Simulation summary

We ran ωB97M-V/SMD//B3LYP-D4 on the wet-etch step in which aqueous OH⁻ breaks the Ge-O bond of the GeO2 cluster model Ge(OH)3-OGeH3 (microsolvated by 3 extra waters, 1 mol/L etchant, associative route) (remark: this method missed its lab check) and found that its ΔEel(separated reactants → reactant complex) is -84.1 kJ mol⁻¹, its electronic energy of the first transition state (Ge–O bond formation with hydrogen transfer) with respect to the isolated reactants is -50.4 kJ mol⁻¹, its relative electronic energy of the adduct intermediate (separated reactants set to zero) is -100.0 kJ mol⁻¹, its TS2 electronic energy (Ge-O bond breaks, vs. free reactants) is -54.8 kJ mol⁻¹ and its electronic energy of the product complex relative to the isolated reactants is -78.9 kJ mol⁻¹. We ran ωB97M-V/SMD//B3LYP-D4 on Si-N cleavage by F⁻(aq) + NH4⁺(aq) in Si(NH2)3-N(SiH3)2 (SiN cluster model) (3 more waters included explicitly, 1 mol dm⁻³ etchant with its components already associated, proceeds associatively) (remark: this method missed its lab check) and found that its ΔEel(separated reactants → reactant complex) is -44.3 kJ mol⁻¹, its electronic energy of the first transition state (Si–O bond formation with hydrogen transfer) with respect to the isolated reactants is -7.6 kJ mol⁻¹, its ΔEel (separated reactants → INT1 adduct) is -71.2 kJ mol⁻¹, its ΔE(TS2, H transfer) relative to separated reactants is -45.7 kJ mol⁻¹, its INT2 (adduct) electronic energy relative to infinitely separated reactants is -94.2 kJ mol⁻¹ and its electronic energy at the third saddle point (forming Si···F bond) with the separated reactants taken as zero is -49.4 kJ mol⁻¹. When NH3-assisted hydrolysis of the Si–O bond in Si(CH3)3-OSiH3 (a low-k organosilicate cluster model) in aqueous solution (direct mechanism with no adduct intermediate, 3 additional explicit waters, etchant concentration 1 mol/L) is calculated with ωB97M-V/SMD//B3LYP-D4 (remark: this method missed its lab check), the ΔEel(separated reactants → reactant complex) is -30.1 kJ mol⁻¹, the electronic energy of the transition state relative to the separated reactants (Si-O forms, Si-O breaks and H transfer) is 34.7 kJ/mol and the electronic energy of the product complex relative to the isolated reactants is -31.2 kJ mol⁻¹. We ran ωB97M-V/SMD//B3LYP-D4 on the Si-Si bond-breaking attack of OH⁻(aq) on the SiF3-Si(SiH3)3 cluster model of silicon (microsolvated by 3 extra waters, 1 mol/L etchant, associative route) (remark: this method missed its lab check) and found that its ΔEel(separated reactants → reactant complex) is -26.5 kJ mol⁻¹, its ΔEel (separated reactants → INT1 adduct) is -154.2 kJ mol⁻¹, its electronic energy of the second transition state (Si–Si bond breaking) with respect to the isolated reactants is -111.1 kJ mol⁻¹, its ΔEel(separated reactants → IM2, bond broken and new group on the central atom) is -121.3 kJ mol⁻¹, its electronic energy of the third saddle point (H transfer) relative to the separated-reactant limit is -113.7 kJ mol⁻¹ and its electronic energy of the third intermediate relative to the separated reactants (with the bond broken and a new group on the center) is -108.5 kJ/mol. We ran ωB97M-V/SMD//B3LYP-D4 on the aqueous-phase reaction of HF with Si(SiH3)F2-SiH3 (Si cluster model) that breaks the Si-Si bond (no further explicit waters, etchant at 1 mol/L, direct path with no adduct) (remark: this method missed its lab check) and found that its ΔEel(separated reactants → reactant complex) is -9.8 kJ mol⁻¹, its electronic energy of the transition state relative to the separated reactants (Si-F forms, Si-Si breaks and H transfer) is 135.2 kJ/mol and its electronic energy of the product complex relative to the isolated reactants is -161.7 kJ mol⁻¹. We ran ωB97M-V/SMD//B3LYP-D4 on the aqueous oxidation of the Ge-H bond of GeH(GeH3)2-H (a cluster model of germanium) by H2O2 with HCl (3 extra explicit H2O, preassociated etchant at 1 mol/L, concerted oxidation) (remark: this method missed its lab check) and found that its ΔEel(separated reactants → reactant complex) is -25.0 kJ mol⁻¹, its electronic energy of the transition state relative to the separated reactants (Ge-O forms, H-O forms, Ge-H breaks and O-O breaks) is 83.1 kJ/mol and its electronic energy of the product complex relative to the isolated reactants is -412.6 kJ mol⁻¹. When Ge-O bond breaking by acid hydrolysis (H3O⁺, aqueous) in the GeCl2(OH)-OGeH3 cluster model of GeO2 (microsolvated by 3 extra waters, 1 mol/L etchant, associative route) is calculated with ωB97M-V/SMD//B3LYP-D4 (remark: this method missed its lab check), the ΔEel(separated reactants → reactant complex) is -37.8 kJ mol⁻¹, the electronic energy ΔE of the first TS (formation of the germanium-oxygen bond) with the isolated reactants as zero is -21.5 kJ mol⁻¹, the ΔEel (separated reactants → INT1 adduct) is -27.0 kJ mol⁻¹, the ΔE(TS2, H transfer) relative to separated reactants is -20.0 kJ mol⁻¹, the INT2 (adduct) electronic energy relative to infinitely separated reactants is -20.9 kJ mol⁻¹ and the electronic energy of the third saddle point (H transfer) relative to the separated-reactant limit is -17.7 kJ mol⁻¹. We ran ωB97M-V/SMD//B3LYP-D4 on the aqueous-phase reaction of HF, aided by H3O⁺, with the silicon nitride model compound Si(OH)F2-NHSiH3 to break the Si–N bond (3 more waters included explicitly, 1 mol dm⁻³ etchant with its components already associated, proceeds associatively) (remark: this method missed its lab check) and found that its ΔEel(separated reactants → reactant complex) is -29.2 kJ mol⁻¹, its electronic energy ΔE of transition state 1 (2 hydrogen transfers and Si–F bond formation) referenced to the free reactants is -10.7 kJ mol⁻¹, its ΔEel (separated reactants → INT1 adduct) is -61.0 kJ mol⁻¹, its electronic energy of the second transition state (2 hydrogen transfers) with respect to the isolated reactants is -49.3 kJ mol⁻¹, its INT2 (adduct) electronic energy relative to infinitely separated reactants is -103.1 kJ mol⁻¹ and its electronic energy of the product complex relative to the isolated reactants is -138.1 kJ mol⁻¹. We ran ωB97M-V/SMD//B3LYP-D4 on Si–N bond cleavage by F⁻ in the silicon nitride cluster model Si(NH2)2(OH)-NHSiH3 in aqueous solution (microsolvated by 3 extra waters, 1 mol/L etchant, associative route) (remark: this method missed its lab check) and found that its ΔEel(separated reactants → reactant complex) is -50.9 kJ mol⁻¹, its electronic energy ΔE of the first TS (formation of the silicon-fluorine bond) with the isolated reactants as zero is -22.5 kJ mol⁻¹, its ΔEel (separated reactants → INT1 adduct) is -50.8 kJ mol⁻¹, its ΔE(TS2, H transfer) relative to separated reactants is -6.4 kJ mol⁻¹, its INT2 (adduct) electronic energy relative to infinitely separated reactants is -18.4 kJ mol⁻¹ and its ΔEel(TS3, Si–N cleavage + H transfer) vs. separated reactants is -7.6 kJ mol⁻¹. When Ge–Si bond oxidation by peracetic acid in water (GeH(SiH3)2–SiH3 cluster model of SiGe) (oxidation by a one-step mechanism, 1 mol dm⁻³ etchant, 3 explicit water molecules added) is calculated with ωB97M-V/SMD//B3LYP-D4 (remark: this method missed its lab check), the ΔEel(separated reactants → reactant complex) is -31.8 kJ mol⁻¹, the electronic energy of the transition state relative to the separated reactants (Ge-O forms, Si-O forms, Ge-Si breaks, O-O breaks and H transfer) is 55.4 kJ/mol and the electronic energy of the product complex relative to the isolated reactants is -456.1 kJ mol⁻¹. We ran ωB97M-V/SMD//B3LYP-D4 on the reaction of water with GeH(GeH3)2-H (a cluster model for germanium) that breaks the Ge-H bond in aqueous solution (1 further explicit water, in pure water, direct path with no adduct) (remark: this method missed its lab check) and found that its ΔEel(separated reactants → reactant complex) is -18.1 kJ mol⁻¹, its electronic energy of the transition state relative to the separated reactants (Ge-O forms, Ge-H breaks and H transfer) is 177.4 kJ/mol and its electronic energy of the product complex relative to the isolated reactants is 5.7 kJ mol⁻¹. We ran ωB97M-V/SMD//B3LYP-D4 on the aqueous oxidation of the Ge-H bond of Ge(GeH3)F2-H (a cluster model of germanium) by peracetic acid (3 further explicit waters, etchant at 1 mol/L, one-step oxidation) (remark: this method missed its lab check) and found that its ΔEel(separated reactants → reactant complex) is -31.8 kJ mol⁻¹ and its electronic energy of the product complex relative to the isolated reactants is -431.1 kJ mol⁻¹. We ran ωB97M-V/SMD//B3LYP-D4 on the aqueous cleavage of the Si-N bond of Si(NH2)(OH)2-NH2 (a cluster model of silicon nitride) by acid hydrolysis with H3O⁺ (3 further explicit waters, etchant at 1 mol/L, associative path) (remark: this method missed its lab check) and found that its ΔEel(separated reactants → reactant complex) is -92.1 kJ mol⁻¹, its electronic energy ΔE of the first TS (formation of the silicon-oxygen bond) with the isolated reactants as zero is -71.3 kJ mol⁻¹, its ΔEel (separated reactants → INT1 adduct) is -98.7 kJ mol⁻¹, its ΔE(TS2, H transfer) relative to separated reactants is -86.1 kJ mol⁻¹, its INT2 (adduct) electronic energy relative to infinitely separated reactants is -87.4 kJ mol⁻¹ and its relative electronic energy of TS3 (transfer of 2 H, separated reactants = 0) is -80.7 kJ mol⁻¹. We ran ωB97M-V/SMD//B3LYP-D4 on the Hf–N hydrolysis step in wet etching of surface-oxidized hafnium nitride by aqueous acid (H3O⁺ on the Hf(OH)3-NHHf(OH)3 cluster) (explicit solvation by 3 extra waters, 1 molar etchant, hydrolytic mechanism) (remark: this method missed its lab check; includes the metal's uptake of water; the metal may hold too few waters; forms with a further bridge, which can be much lower, were left out) and found that its ΔEel(separated reactants → reactant complex) is -270.2 kJ mol⁻¹ and its electronic energy of the product complex relative to the isolated reactants is -323.3 kJ mol⁻¹. We ran ωB97M-V/SMD//B3LYP-D4 on the aqueous oxidation of the Ge-S bond of GeH2(OH)-SGeH3 (a cluster model of GeS2) by Br2 (3 further explicit waters, etchant at 1 mol/L, multistep oxidation) (remark: this method missed its lab check) and found that its ΔEel(separated reactants → reactant complex) is -34.6 kJ mol⁻¹, its electronic energy of the first intermediate relative to the separated reactants (with the bond whole) is -47.3 kJ/mol, its ΔEel(separated reactants → IM2, bond broken and new group on the central atom) is -88.1 kJ mol⁻¹, its electronic energy of the third saddle point (H transfer) relative to the separated-reactant limit is -87.1 kJ mol⁻¹, its electronic energy of the third intermediate relative to the separated reactants (with the bond broken and a new group on the center) is -92.4 kJ/mol and its electronic energy of the product complex relative to the isolated reactants is -100.0 kJ mol⁻¹. We ran ωB97M-V/SMD//B3LYP-D4 on aqueous-phase scission of the silicon–oxygen bond in Si(OH)3-OSiH3 (a molecular model for SiO2) by HF (microsolvated by 6 extra waters, 1 mol/L etchant, associative route) (remark: this method missed its lab check) and found that its ΔEel(separated reactants → reactant complex) is -58.1 kJ mol⁻¹, its electronic energy ΔE of the first TS (formation of the silicon-fluorine bond) with the isolated reactants as zero is -28.2 kJ mol⁻¹, its ΔEel (separated reactants → INT1 adduct) is -47.2 kJ mol⁻¹, its ΔE(TS2, H transfer) relative to separated reactants is -38.0 kJ mol⁻¹, its INT2 (adduct) electronic energy relative to infinitely separated reactants is -42.7 kJ mol⁻¹ and its ΔE(TS3, Si–O cleavage) relative to isolated reactants is -39.6 kJ mol⁻¹.